{"compound": "adsorbed AlH(CH3)2Cl → adsorbed Al(CH3)2Cl + adsorbed H on η2-CuAl(001) with Al/Cu termination, lattice axes labelled so that b < c < a", "method": "rev-vdW-DF2", "remark": "this method puts whole depositions too far uphill", "ΔEr (each adsorbed species calculated separately) [eV]": 0.03}
{"compound": "SiFN(CH3)2* ⟶ SiN(CH3)2* + F* on the Si-terminated ZrSi2(021) surface (c < a < b)", "method": "r²SCAN+rVV10//rev-vdW-DF2", "remark": "not checked against measurements", "ΔEr (each adsorbed species calculated separately) [eV]": -0.33}
{"compound": "LaAlO3 in non-crystalline form", "system": "reaction Al-O + NH3 → Al-NH2 + H-O of one molecule with one Al-O bond, mean over 3 typical bonds", "method": "PBE0-D3(BJ) on r²SCAN+rVV10 geometries", "remark": "the same calculation in r2SCAN+rVV10 missed its lab check on reaction energies; a learned potential made the glass; the search is unsure in glasses with a metal; at some sites the attacked bond doesn't fully break; at some sites the search may have missed a lower form; at some sites it includes a lasting rearrangement of the glass", "overall reaction energy from the free gas molecule and guest-free glass to the product (negative if downhill) [eV]": 1.35}
{"compound": "SiH3CH3* → CH3* + SiH3* step on Si-terminated tetragonal-phase WSi2(112) at an O pre-coverage of 12.9 nm⁻²", "system": "1.24 nm² cell", "method": "optB88-vdW//rev-vdW-DF2", "remark": "not checked against measurements; the surface itself rearranges; may include a further rebuilding of the surface", "ΔEr (each adsorbed species calculated separately) [eV]": -0.11}
{"compound": "CH3OH* → CH3O* + H* step on the (0001) facet of Ru precovered with 1.3 DMPD per nm²", "system": "1.59 nm² cell, dmpd: 2,4-dimethylpentadienyl", "method": "RPBE//rev-vdW-DF2", "remark": "not checked against measurements", "ΔEr (each adsorbed species calculated separately) [eV]": -0.42}
{"compound": "Ir(cyclo[CCH2CH2CHCHCH2CH2CH])(ethylcyclopentadienyl)* → Ir(ethylcyclopentadienyl)* + cyclo[CCH2CH2CHCHCH2CH2CH]* on the Ir(100) surface", "method": "RPBE//rev-vdW-DF2", "remark": "this method puts whole depositions too far uphill; an adsorbate's ring lies on the surface, and has nearly left its metal", "ΔEr (each adsorbed species calculated separately) [eV]": -1.06}
{"compound": "N2H4* → 2 NH2* step on Mo(110) bearing an adlayer of 1.1 C6H6/nm²", "system": "1.75 nm² cell", "method": "r²SCAN+rVV10//rev-vdW-DF2", "remark": "not checked against measurements", "ΔEr (each adsorbed species calculated separately) [eV]": -2.89}
{"compound": "reaction CH3C(O)CHC(CH2)O* → CH3C(O)CHCCH2* + O* on Si-terminated IrSi(011) (axes b < a < c) precovered with 2.5 OH per nm²", "system": "1.57 nm² cell", "method": "r²SCAN+rVV10//rev-vdW-DF2", "remark": "not checked against measurements", "ΔEr (each adsorbed species calculated separately) [eV]": 0.62}
{"compound": "cyclo[CH2CH2CH2CH2CH2]* → cyclo[CH2CH2CH2CH2CH]* + H* on Rh(100)", "method": "optB88-vdW//rev-vdW-DF2", "remark": "not checked against measurements", "ΔEr (each adsorbed species calculated separately) [eV]": -0.02}
{"compound": "α-cristobalite SiO2(101) with a single-silanol density of 4.9 nm⁻²", "system": "reaction Zn-O-H* + LaCp3 → Zn-O-La(C5H5)2* + CpH (next cycle's ligand exchange; following O-H* + ZnMe2 → O-ZnMe* + CH4 and then O-ZnMe* + H2O → O-Zn(OH)* + CH4; the grafted Zn is bonded to one O and one OH of the surface), 1.63 nm² cell", "method": "RPBE//r²SCAN+rVV10", "remark": "not checked against measurements; other bonds change too", "E_rxn (non-interacting reactants to non-interacting products) [eV]": -0.38, "ΔE_rxn from separated reactants to products still adsorbed on the surface [eV]": -0.20, "gaseous product desorption energy [eV]": -0.18}
{"compound": "hydroxylated ZrO2(-111) (monoclinic) with 2.3 terminal OH, 2.3 bridging OH and 2.3 H2O per square nanometre", "system": "reaction O-H* + SiH3(NiPr2) → O-SiH3* + HNiPr2 (first ligand exchange), 1.33 nm² cell", "method": "ωB97M-V//r²SCAN+rVV10", "remark": "not checked against measurements", "reaction energy from separated reactants to separated products, best site found [eV]": -0.99}
{"compound": "Si0.5Ge0.5(100)-(2×1) surface, each dimer atom capped by one Cl", "system": "etch step (*Si)2(*SiCl)GeCl + Cl(g) → (*Si)(*SiCl)GeCl2 + *Si• (Cl• breaking the Ge-Si back bond, from the Ge side), at a site where one Ge atom starts bonded to Cl at 2.16, Si at 2.40, Si at 2.41, Si at 2.46 Å, 1.22 nm² cell", "method": "RPBE//r²SCAN+rVV10", "remark": "not checked against measurements; its electronic state is in doubt; one random arrangement of the alloy; without the halogen atom's spin-orbit coupling", "energy of the product relative to the separated reactants [eV]": -0.59}
{"compound": "reaction Hf(N(CH3)2)3(Cp)* → Hf(N(CH3)2)3* + (Cp)* on Si-terminated HfSi(210) (axes b < c < a)", "method": "rev-vdW-DF2", "remark": "this method puts whole depositions too far uphill", "ΔEr (each adsorbed species calculated separately) [eV]": -1.59}
{"compound": "reaction Ti(CH3CH(CH3)O)2* → Ti(CH3CH(CH2)O)(CH3CH(CH3)O)* + H* on Si/Ti-terminated Ti5Si3(0001)", "method": "RPBE//rev-vdW-DF2", "remark": "this method puts whole depositions too far uphill; the program warned about an electronic state", "ΔEr (each adsorbed species calculated separately) [eV]": -1.03}
{"compound": "dissociation of adsorbed SiH2I2 into SiH2I* and I* on the Co/Si-terminated (100) surface of CoSi at an I precoverage of 5.1 nm⁻²", "system": "1.17 nm² cell", "method": "r²SCAN+rVV10//rev-vdW-DF2", "remark": "not checked against measurements; it may split as it lands; the layer rearranges into a higher form than its reference, and a lower one may exist; the search may have missed a lower arrangement of the layer; the slab's lower magnetic state isn't used", "ΔEr (each adsorbed species calculated separately) [eV]": 0.78}
{"compound": "LaF3 (0001)", "system": "ligand transfer F* + SiF2Cl2 → Cl* + SiF3Cl, which hands Cl to a top La atom (originally bonded to 9 F), 1.33 nm² cell", "method": "ωB97M-V//r²SCAN+rVV10", "remark": "not checked against measurements; other bonds change too", "energy of the separated products relative to the separated reactants [eV]": -0.76, "reaction energy to the adsorbed products, referenced to the separated reactants, excluding desorption [eV]": -1.29, "E_des of the gaseous product [eV]": 0.53}
{"compound": "amorphous Nb2O5", "system": "reaction Nb-O + H2 → Nb-H + H-O of one molecule with one Nb-O bond, mean over 3 typical bonds", "method": "r²SCAN+rVV10", "remark": "this method missed its lab check on reaction energies; a learned potential made the glass; the search is unsure in glasses with a metal; reducing the cations instead may be far more favourable; at some sites the attacked bond doesn't fully break", "overall reaction energy from the free gas molecule and guest-free glass to the product (negative if downhill) [eV]": 1.09}
{"compound": "the reaction CCHCH2CHC* → CCHCHCHC* + H* on Pt(111)", "method": "optB88-vdW//rev-vdW-DF2", "remark": "not checked against measurements", "ΔEr (each adsorbed species calculated separately) [eV]": 0.08}
{"compound": "reaction AlH(Cp)* → AlH* + (Cp)* on Al-terminated NiAl(100)", "method": "optB88-vdW//rev-vdW-DF2", "remark": "this method puts whole depositions too far uphill; an adsorbate's ring lies on the surface, and has nearly left its metal", "ΔEr (each adsorbed species calculated separately) [eV]": -0.65}
{"compound": "Ge(110), with one H on each top Ge atom", "system": "etch step (*Ge)(*GeH)2GeH → the surface without it + GeH2(g) (GeH2 leaving, with its neighbour's H), 1.36 nm² cell", "method": "r²SCAN+rVV10", "remark": "this method missed its lab check on desorption; for the first to leave a perfect terrace", "energy change on reaction to the separated products [eV]": 4.84}
{"compound": "otherwise H-covered 2×1 surface of 3C-SiC(001)", "system": "reaction CH3* + H* → CH2* + H2(g) (elimination from an adsorbed fragment; the group's H leaves with the other site's H) at the two atoms of one dimer (Si-CH3 and Si-H), 1.52 nm² cell", "method": "HSE06-D3(BJ)//r²SCAN+rVV10", "remark": "not checked against measurements", "ΔE(ads. products), pre-desorption reaction energy [eV]": 3.55}
{"compound": "the reaction Al(CH3)3I* → Al(CH3)2I* + CH3* on Al-terminated D023-ZrAl3(110)", "method": "r²SCAN+rVV10//rev-vdW-DF2", "remark": "this method puts whole depositions too far uphill; an adsorbate has partly split", "ΔEr (each adsorbed species calculated separately) [eV]": -0.51}
{"compound": "reaction Si3H8* → SiH3SiH2* + SiH3* on Si-terminated CoSi2(111) precovered with 1.3 iPr-amd per nm²", "system": "1.49 nm² cell, iPr-amd: N,N'-diisopropylacetamidinate", "method": "r²SCAN+rVV10//rev-vdW-DF2", "remark": "not checked against measurements", "ΔEr (each adsorbed species calculated separately) [eV]": -1.76}
{"compound": "reaction Al(hfac)Cl2* → Al(hfac)Cl* + Cl* on Al/Cu-terminated θ-CuAl2(101)", "system": "hfac: hexafluoroacetylacetonate", "method": "r²SCAN+rVV10//rev-vdW-DF2", "remark": "this method puts whole depositions too far uphill; the surface itself rearranges", "ΔEr (each adsorbed species calculated separately) [eV]": -0.73}
{"compound": "the reaction TaCp2(NH)* + H* → TaCp(NH)* + CpH* on N-terminated ε-TaN(10-11)", "method": "rev-vdW-DF2", "remark": "this method puts whole depositions too far uphill", "ΔEr (each adsorbed species calculated separately) [eV]": 0.05}
{"compound": "AlCl3F(a) → AlCl2F(a) + Cl(a) on RuAl(110)-Al/Ru", "method": "rev-vdW-DF2", "remark": "this method puts whole depositions too far uphill", "ΔEr (each adsorbed species calculated separately) [eV]": -0.42}
{"compound": "(110)-oriented Si with an otherwise H-saturated surface", "system": "reaction SnH3* + H* → SnH2* + H2(g) (elimination from an adsorbed fragment; the group's H leaves with the other site's H) at two bonded surface atoms (Si-SnH3 and Si-H), 1.25 nm² cell", "method": "HSE06-D3(BJ)//r²SCAN+rVV10 with a CCSD(T) cluster correction", "remark": "not checked against measurements; the path's product lies well above the lowest", "energy of the separated products relative to the initial state [eV]": 2.10, "ΔE to the adsorbed products (before desorption) [eV]": 2.01, "gaseous product desorption energy [eV]": 0.09}
{"compound": "hydrogenated amorphous silicon, with 10% H (modelled as H12Si108)", "system": "reaction Si-H + H2S → Si-SH + H2 of one molecule with one Si-H bond, lowest found in a search over such bonds", "method": "r²SCAN+rVV10", "remark": "this method missed its lab check on reaction energies; a learned potential made the glass; some cells of the glass have a lower form", "ΔEr (free gas + empty glass → reacted glass + free gaseous byproduct, < 0 if favorable) [eV]": -0.67}
{"compound": "the reaction SiCl2F2* → SiClF2* + Cl* on Ni/Si-terminated NiSi(010) (axes b < a < c)", "method": "RPBE//rev-vdW-DF2", "remark": "not checked against measurements", "ΔEr (each adsorbed species calculated separately) [eV]": -0.68}
{"compound": "hydroxylated HfO2(-111) of the monoclinic phase, with 2.3 terminal and 2.3 bridging OH groups per nm²", "system": "reaction O-H* + O-AlMe2* → (O)2AlMe* + CH4 (later ligand exchange; following O-H* + AlMe3 → O-AlMe2* + CH4; the grafted Al is bonded to one O and one OH of the surface), 1.31 nm² cell", "method": "r²SCAN+rVV10", "remark": "not checked against measurements", "energy of the separated products relative to the initial state [eV]": 0.30, "ΔE_rxn to the separated products at the best site found [eV]": 0.12, "ΔE to the adsorbed products (before desorption) [eV]": 0.12, "gaseous product desorption energy [eV]": 0.18}
{"compound": "splitting of chemisorbed SiCl2F into adsorbed SiClF and a chlorine adatom on Si-terminated Mo5Si3(110)", "method": "optB88-vdW//rev-vdW-DF2", "remark": "not checked against measurements", "ΔEr (each adsorbed species calculated separately) [eV]": -0.72}
{"compound": "pristine In0.5Ga0.5As(110)", "system": "etch step *AsH2 + *AsH → *As + AsH3(g) (AsH3 forming from AsH2 and a neighbouring AsH; once the site has reacted with 3 HCl), 1.46 nm² cell", "method": "rev-vdW-DF2//r²SCAN+rVV10", "remark": "not checked against measurements; other bonds change too; the alloy is an ordered stand-in; the initial surface may have a lower form; the product's form varies between like surfaces", "energy change on reaction to the separated products [eV]": 0.31}